First-principles data

- MgCr2Ge4O12 (C2): r2SCAN+U compression modulus 120 GPa
- C4CoSc3 (Immm, orthorhombic): r2SCAN meta-GGA compression modulus 183 GPa
- BaCu2S2 (I4/mmm): r2SCAN meta-GGA compression modulus 73 GPa
- SrCaPd2Sn4 (Amm2): r2SCAN meta-GGA compression modulus 59 GPa
- CsO11P3U (P21/c, monoclinic): r2SCAN meta-GGA compression modulus 41 GPa
- InRh2Sc2 (Immm, orthorhombic): r2SCAN meta-GGA compression modulus 124 GPa
- ferroelectric LN: r2SCAN meta-GGA compression modulus 117 GPa [experiment: bulk modulus = 117.38 GPa (trigonal, single crystal, 298 K, Hill average of single-crystal constants, adiabatic, ultrasonic pulse)]
- Mo8P5 (Pm, monoclinic): r2SCAN meta-GGA compression modulus 244 GPa
- Li (Im-3m): r2SCAN meta-GGA compression modulus 13 GPa [experiment: bulk modulus = 11.8 GPa (bcc)]
- Cu2InAlSeS3 (P1): r2SCAN meta-GGA compression modulus 76 GPa
- InPt2Sr5 (I4/mcm, tetragonal): r2SCAN meta-GGA compression modulus 34 GPa
- In4NiPd2Sr (R-3m, rhombohedral): r2SCAN meta-GGA compression modulus 65 GPa
- C7H9BrClNO4 (P-1, triclinic): r2SCAN+rVV10 compression modulus 13 GPa
- AuCuSi2Sr (I-4m2, tetragonal): r2SCAN meta-GGA compression modulus 95 GPa
- Zr4RuCu (P4/mmm): r2SCAN meta-GGA compression modulus 126 GPa
- F6HfMg (Fm-3m, cubic): r2SCAN meta-GGA compression modulus 83 GPa
- AgAuZn6 (P-6m2, hexagonal): r2SCAN meta-GGA compression modulus 110 GPa
- C12H16F6N2O4V2 (P-1): r2SCAN+rVV10 compression modulus 32 GPa
- Cr2(PO4)Br (P21/c): r2SCAN+U compression modulus 69 GPa
- P2Sc5 (P-1, triclinic): r2SCAN meta-GGA compression modulus 75 GPa
- Rh5Ti2V (Pbam, orthorhombic): r2SCAN meta-GGA compression modulus 236 GPa
- Cu2Ga2Pt2Zn (C2/m, monoclinic): r2SCAN meta-GGA compression modulus 159 GPa
- AuInSe2 (P-1): r2SCAN+rVV10 compression modulus 29 GPa
- CCo2Ge2Y2 (C2/m, monoclinic): r2SCAN meta-GGA compression modulus 117 GPa